| Formula | Symmetry | System | Theory | Remark | Result |
|---|---|---|---|---|---|
| LaYSbO2 | I4mm | - | SCAN | doubtful: it includes the strain energy of another functional's geometry | ΔHf -3.00 eV atom⁻¹ |
| Cd4Zn2Se2Te3S | P1 | -1% biaxial strain in the (100) plane | GLLB-SC | - | computed band gap Eg 1.44 eV |
| Sr2GeO4 | I4/mmm | under biaxial strain of +1.5% in the (001) plane, other dimensions fixed | HSE06+BSE | - | n at 589 nm including e–h interaction 2.057 |
| NiPt5Fe2 | I4/mmm | -3.6% equibiaxial strain in (001) | EAM (force field) | - | V/N 13.0 A^3/atom |